Simulation summary

At the r2SCAN+U level, orthorhombic CoSO4 (Cmcm, No. 63) shows a specific heat at constant volume at 298 K of 0.627 J g⁻¹ K⁻¹.
At the r²SCAN level, 24R-SiC shows a specific heat at constant volume at 298 K of 0.660 J g⁻¹ K⁻¹.
At the r2SCAN+rVV10 level, monoclinic C6H6N4S2 (P21/c, No. 14) shows a specific heat at constant volume at 298 K of 0.999 J g⁻¹ K⁻¹.
At the r2SCAN+rVV10 level, rhombohedral MgCd4Te5 (R3m, No. 160) shows a specific heat at constant volume at 298 K of 0.217 J g⁻¹ K⁻¹.